Computed values

When CH4 on the fully Si–OH terminated 4H-SiC(0001) surface (molecular adsorbate, areal density 1.02 nm⁻²) is calculated with HSE06-D3//r²SCAN+rVV10 (remark: not checked against measurements; an idealized termination), the E_slab+ads − E_slab − E_ads,free is -0.13 eV.
We ran HSE06-D3//r²SCAN+rVV10 on adsorption of SiH4 on fluorinated wurtzite ZnO(0001) carrying 5.6 bridging F per square nanometre (molecular adsorbate, areal density 0.92 nm⁻²) (remark: not checked against measurements; the slab has an unscreened polarization field; a bond of the surface opens) and found that its E_slab+ads − E_slab − E_ads,free is -0.53 eV.
We ran HSE06-D3//r²SCAN+rVV10 on (3-aminopropyl)triethoxysilane adsorbed on Si(100)-(2×1), with one OH and one H on each dimer, and every OH on the same side of the row (molecular adsorbate, areal density 0.42 nm⁻²) (remark: not checked against measurements) and found that its E_slab+ads − E_slab − E_ads,free is -1.41 eV.
We ran RPBE//rev-vdW-DF2 on Al(CH2CHCH2)(C2H5)2 adsorbed on the Al/Ni-terminated NiAl(110) surface (remark: the same calculation in rev-vdW-DF2 missed its lab check) and found that its chemisorption or physisorption energy (negative if bound) is 0.12 eV and its formation energy, ΔE_form, using solid Al, CH4 gas and H2 gas as references is 7.07 eV.
When GeBr4 on α-cristobalite SiO2(101) with 4.9 single silanols per nm² (molecular adsorbate, areal density 0.61 nm⁻²) is calculated with r²SCAN+rVV10 (remark: this method missed its lab check), the E_slab+ads − E_slab − E_ads,free is -0.52 eV.
We ran vdW-DF2 on CF3 on the bare iridium (111) surface (molecular adsorbate, areal density 0.98 nm⁻²) (remark: the same calculation in r2SCAN+rVV10 missed its lab check) and found that its E_slab+ads − E_slab − E_ads,free is -2.09 eV.
When NH3 on Ni-terminated δ-Ni2Si(100), axes b < a < c is calculated with RPBE//rev-vdW-DF2 (remark: the same calculation in rev-vdW-DF2 missed its lab check), the chemisorption or physisorption energy (negative if bound) is -0.83 eV.
When HBr adsorption on fluorinated monoclinic HfO2(001), bridging F coverage 7.6 nm⁻² (molecular adsorbate, areal density 0.95 nm⁻²) is calculated with r²SCAN+rVV10 (remark: not checked against measurements; one of several forms of this termination; the surface is metastable, as it has a lower form; at best metastable, as a reacted form is lower in r2SCAN+rVV10), the E_slab+ads − E_slab − E_ads,free is -0.60 eV.
When ZnMe2 adsorbed on bare anatase TiO2(101) (molecular adsorbate, areal density 0.86 nm⁻²) is calculated with RPBE-D3//r²SCAN+rVV10 (remark: not checked against measurements), the E_slab+ads − E_slab − E_ads,free is -0.59 eV.
When Nb(NtBu)(NEt2)3 adsorbed on hydroxylated α-Al2O3(0001), with 15.3 bridging OH per nm² (molecular adsorbate, areal density 0.73 nm⁻²) is calculated with r²SCAN+rVV10 (remark: not checked against measurements), the E_slab+ads − E_slab − E_ads,free is -1.23 eV.
We ran RPBE//rev-vdW-DF2 on SiCl3OH adsorbed on the Si-terminated Mo3Si(110) surface (remark: the same calculation in rev-vdW-DF2 missed its lab check) and found that its chemisorption or physisorption energy (negative if bound) is 0.25 eV and its formation energy w.r.t. H2O(g) + SiH4(g) + HCl(g) + H2(g) is -2.58 eV.
We ran rev-vdW-DF2//r²SCAN+rVV10 on EtSH adsorbed on bare Si0.5Ge0.5(100), with buckled dimers (p(2×2)) (molecular adsorbate, areal density 0.82 nm⁻²) (remark: the same calculation in r2SCAN+rVV10 missed its lab check; one random arrangement of the alloy) and found that its E_slab+ads − E_slab − E_ads,free is -1.20 eV.
We ran RPBE//rev-vdW-DF2 on MoF5_ads on molybdenum (110) (remark: the same calculation in rev-vdW-DF2 missed its lab check; some starts fell apart, so it may be short-lived) and found that its chemisorption or physisorption energy (negative if bound) is -2.62 eV and its formation energy, ΔE_form, using solid Mo, HF gas and H2 gas as references is -3.29 eV.
When H2O adsorbed on AlN(10-10), with one NH2 on each top Al and one H on each top N (coverage 1.08 per nm², intact) is calculated with RPBE-D3//r²SCAN+rVV10 (remark: not checked against measurements), the E_slab+ads − E_slab − E_ads,free is -0.54 eV.
We ran r²SCAN+rVV10//rev-vdW-DF2 on Ni(dmap)2 adsorbed on Ni/Si-terminated NiSi(111) precovered with 2.6 Si per nm² (1.54 nm² cell, dmap: 1-dimethylamino-2-propoxide) (remark: the same calculation in rev-vdW-DF2 missed its lab check on clean surfaces) and found that its chemisorption or physisorption energy (negative if bound) is -2.05 eV.
When Ta(NMe2)5 adsorbed on a free monolayer of WSe2 (molecular adsorbate, areal density 0.66 nm⁻²) is calculated with ωB97M-V//r²SCAN+rVV10 (remark: not checked against measurements), the E_slab+ads − E_slab − E_ads,free is -0.97 eV.